Within rVV10, C$_3$H$_3$BrN$_2$O$_3$ in P2$_1$/m (-1% biaxial strain in the (001) plane) (remark: doubtful) is found to have a directionally averaged hole effective mass (harmonic mean) of 2.816 m_e. VSc$_2$AsO$_8$ in I-4 (+2% uniaxial strain along [001], other dimensions held) was studied in HSE06 (remark: doubtful), where its directionally averaged hole effective mass (harmonic mean) equals 2.593 m_e. Within PBEsol, rhodochrosite (MnCO3) (+2% strain along [0001], no Poisson relaxation) (remark: doubtful) is found to have a directionally averaged hole effective mass (harmonic mean) of 3.280 m_e. ZnTe in P6$_4$22 (-2% biaxial strain in the (10-10) plane) was studied in SG4, where its directionally averaged hole effective mass (harmonic mean) equals 0.109 m_e, its energy difference ΔE with respect to the unstrained lattice equals 6.961 meV per atom and its mean in-plane stress σ$_∥$ (positive = tensile) equals -2.200 GPa. Experimentally, unstrained ZnTe (F-43m) has a hole mass of 0.6 m_e (300 K). Within PBEsol, Be$_4$CsP$_3$ in P4/mmm is found to have a directionally averaged hole effective mass (harmonic mean) of 0.291 m_e, a VRH shear modulus G of 44.38 GPa, a polycrystalline Young's modulus (Hill) of 105.5 GPa, a second-order elastic constant C$_{11}$ of 153.5 GPa and a second-order elastic constant C$_{12}$ of 9.04 GPa. Within r2SCAN, BaSrHfS4 in Cmmm (remark: doubtful) is found to have a directionally averaged hole effective mass (harmonic mean) of 0.877 m_e. Within optB88-vdW, Mg$_2$C in Fm-3m (-1.5% biaxial strain in the (001) plane) is found to have a directionally averaged hole effective mass (harmonic mean) of 0.664 m_e. Within r2SCAN, AlBiO3 in C2/m (+2% biaxial strain in the (001) plane) (remark: doubtful: two programs disagree under PBEsol) is found to have a directionally averaged hole effective mass (harmonic mean) of 2.497 m_e. Within MVS, Cu2SiSe3 in Cmc21 is found to have a directionally averaged hole effective mass (harmonic mean) of 0.724 m_e. Within rVV10, C7H5NO5 in P-1 (-1.6% biaxial strain in the (100) plane) (remark: doubtful) is found to have a directionally averaged hole effective mass (harmonic mean) of 3.389 m_e. Within rVV10, C6H6AlIO2 in P-1 (remark: doubtful) is found to have a directionally averaged hole effective mass (harmonic mean) of 2.412 m_e. Within LDA, C$_{10}$H$_4$N$_2$S$_2$ in P-1 (-1% biaxial strain in the (010) plane) (remark: doubtful) is found to have a directionally averaged hole effective mass (harmonic mean) of 2.147 m_e. Within r2SCAN+D3(BJ), C$_{24}$H$_{18}$NPS in P-1 (at 1 GPa) is found to have a directionally averaged hole effective mass (harmonic mean) of 3.836 m_e. Within HSE06, ZnBe$_2$BaB$_2$O$_6$F$_2$ in P-3 (at 2 GPa) (remark: doubtful) is found to have a directionally averaged hole effective mass (harmonic mean) of 1.937 m_e. Mg2Pd2TeSeO12 in C2 was studied in HSE06 (remark: doubtful), where its directionally averaged hole effective mass (harmonic mean) equals 2.540 m_e. Within LAK, ScCs$_2$I$_5$ in P4/mmm (+1.5% uniaxial strain along [001], other dimensions held) (remark: doubtful) is found to have a directionally averaged hole effective mass (harmonic mean) of 0.902 m_e.